DFT results

With r²SCAN+rVV10, we obtain for Si(100)-(2×1) with one OH and one H on each dimer (OH all on the same side of the row) and adsorbed HfF4 (coverage 0.85 per nm², intact) a shortest adsorbate–surface Hf–O distance of 2.35 Å and a maximum change in Hf–F bond length upon adsorption of 0.076 Å. With HSE06 on r²SCAN+rVV10 geometries, we obtain for Ruddlesden-Popper Sr2HfO4 ((001) film at +2% biaxial strain, space group P42/ncm) (remark: not checked against measurements) a calculated bandgap energy of 5.23 eV.